Computed values

Task: estimate the PBEsol+DMFT result for Mn<sub>2</sub>SrSb<sub>2</sub> (P-3m1) ((0001) in-plane biaxial strain of -1%) (remark: not the ground state).
Answer: largest lasting moment of a d shell in the paramagnet 3.629 μB and largest instantaneous moment of a d shell 3.758 μB

Task: estimate the r²SCAN result for Fe3Pt3Sb2As (P-6) (on the lattice of Fe3Ni3Sb2As) (remark: without LO-TO splitting).
Answer: highest zone-center phonon frequency 351 cm-1